{"formula": "O5Sr2Y2", "sg": "Cmcm, orthorhombic", "xc": "HSE06", "calculated band gap [eV]": 4.8}
{"formula": "Hf3GeN", "sg": "Cmcm", "case": "(130) surface", "xc": "r2SCAN", "adsorption energy of whole NH3 in r2SCAN [eV]": -1.21}
{"formula": "Nb2O8Sr3", "sg": "R-3m, rhombohedral", "xc": "r2SCAN", "net magnetic moment [μB/atom]": 0.0}
{"formula": "Ba3O6Tl2", "sg": "I4/mmm, tetragonal", "xc": "r2SCAN", "shear modulus [GPa]": 28, "Young's modulus [GPa]": 75}